{"compound": "Pt2ZnAl2", "space_group": "P4/mbm", "method": "DFT (r2SCAN)", "principal EFG component V_zz at the Zn site [×10²¹ V/m²]": 10.2, "Zn quadrupolar asymmetry parameter η_Q": 0.00, "Zn quadrupolar coupling constant C_Q (absolute value) [MHz]": 30.1, "highest NQR transition frequency for Zn [MHz]": 9.04, "principal EFG component V_zz at the Al site [×10²¹ V/m²]": 2.30, "Al quadrupolar asymmetry parameter η_Q": 0.71}